DFT results

[ωB97M-V//r2SCAN+rVV10] OH-terminated amorphous TiO2 (4.1 OH nm⁻²), reaction O-H* + Ru(tmm)(CO)3 → O-Ru(CO)3(tmm·H)* (Ru(tmm)(CO)3 = tricarbonyl(trimethylenemethane)ruthenium) at a full inhibitor layer of (dimethylamino)trimethylsilane (bound by SiMe3(NMe2) + H* → SiC3H9* + C2H7N; 3.4 per nm²), less one molecule per cell,, simulation cell cross-section 1.46 nm² (remark: not checked against measurements; one patch of a glass that a learned potential made): transition-state energy (relative to the separated reactants) = 0.29 eV, activation barrier (from the adsorbed state) = 0.94 eV, reaction energy (from the separated reactants to the adsorbed products) = -0.96 eV